Simulation summary

According to r2SCAN+rVV10, Zn₃InBi₃ (space group C222) has a volume of 29 Å³ per atom.

At the r2SCAN+U level, a (101̄)-oriented surface of Al₂V₃O₆ (space group C2/m) shows a surface energy of 1.2 J/m².

According to r2SCANh, InCrMo₂O₆ (space group R3) has a largest atomic moment of 2.43 μB and a magnetisation of 0.31 T.

According to r2SCAN+U+rVV10, AuCr₂SbO₄ (space group P3) has a net magnetic moment of 0.0 μB per atom.